First-principles data

Experimentally, TiNi2Al (Fm-3m) has a Debye temperature of 411 K (Heusler). At the PET-OMat-S (machine-learned potential) level, β′-TiNi2Al shows a longitudinal speed of sound in a polycrystal of 6.256 km/s, a transverse speed of sound in a polycrystal of 3.123 km/s and an elastic Debye temperature of 446.6 K.
According to GGA-PBE, clinoenstatite-type MgGeO3 (at 6 GPa) has a mean electron mass of 0.36 m_e.